Calculated properties

| formula | system | functional | remark | PE vs. resting slab + distant projectile [eV] |
|---|---|---|---|---|
| Si(100)-(2×1), with one H on each dimer atom, after adding 2.5 HCl per nm² | one impact of a neutral 25 eV Ar atom, incident along the normal, on a line that passes 0.89 Å from H 0.8 Å below the top and 0.40 Å from Si 2.1 Å below the top, slab at 0 K, at the moment of the greatest force on the projectile | DFT (r2SCAN) | not checked against measurements; one trajectory, not a mean | 11.70 |
| fluorinated (1̄11) surface of monoclinic HfO₂ with 18.3 fluorine atoms per square nanometer | one impact of a neutral 50 eV Ar atom, incident along the normal, on a line that passes 1.88 Å from F 1.8 Å above the top and 1.18 Å from F 1.2 Å above the top, slab at 0 K, at the moment of the greatest force on the projectile | HSE06 on r²SCAN geometries | not checked against measurements; one trajectory, not a mean | 18.77 |